First-principles data

| Formula | Space group | Theory | λ_dip (reflectance) [nm] | Reflectance at the dip minimum [%] |
|---|---|---|---|---|
| ZrIr5P | P4/mmm | DFT (r2SCAN) | 570 | 44 |
| La4Ir2S | C2/m | DFT (r2SCAN) | 600 | 29 |
| SrRhAl6 | P4/mmm | DFT (r2SCAN) | 610 | 49 |
| La4ScZn5 | P4/mmm | DFT (r2SCAN) | 630 | 59 |